Formula, System, Theory, Remark, Specific resistance added to the clean boundary's [fΩ m²], Specific resistance [fΩ m²], Mean electron reflection probability [%], Landauer conductance per area [×10¹⁵ S/m²]
S interstitial at the asymmetric Σ75 (3 -4 0)/(2 -11 10) grain boundary in fcc Cu (misorientation 52.2°), "site ranked 1 of 62 from the most stable by a learned potential, 1.04 solute atoms per nm²", r²SCAN + Landauer transport, this method missed its lab check on pure metals' clean boundaries; the solute changed the boundary's structure, 0.111, 0.307, 26.4, 0.8600
Ni_Si substitution at the Σ11 (113)[1-10] STGB in CaF2-type CoSi2, 2.13 solute atoms per nm², PBEsol + Landauer transport, the same calculation in r2SCAN missed its lab check on pure metals' clean boundaries; may not be converged, -0.42, 1.45, 54.1, 0.3720